First-principles data

r²SCAN+rVV10 run on CuTiSbS4 in Pmn21, #31 finished: volume = 20 Å^3/atom
r2SCAN run on CaPt3P2F2 in P-1, no spin finished: volume = 16 Å^3/atom
r²SCAN+rVV10 run on RhTaMoO7 in P21212, #18 finished: volume = 11 Å^3/atom
r2SCAN run on FeCoAu2 in I4/mmm, #139 finished: volume = 15 Å^3/atom
r²SCAN+rVV10 run on ErYSeO6 in P212121, #19 finished: volume = 12 Å^3/atom
r2SCAN run on Li3Y2InF12 in I41/a, #88 finished: volume = 12 Å^3/atom
r2SCAN run on Ba2CuO2(BO3) in P21/m, #11 finished: volume = 15 Å^3/atom
r2SCAN run on Sr2GeO3 in P63, #173 finished: volume = 17 Å^3/atom